HSE06 ΔSCF on r2SCAN+rVV10 geometries run on Al2O3(0001) (α phase, clean surface), O atom (bonded to H and O, and to Al of the surface) of intact adsorbed H2O2, coverage = 0.73/nm2 (remark: less sure, as electrons probably drifted into a level that the hole pulls down) finished: core-level O 1s binding energy (from the vacuum level of the adsorbate-free surface, calibrated to one measured line) = 540.87 eV, core-level O 1s binding-energy shift (relative to the substrate's own line) = 5.64 eV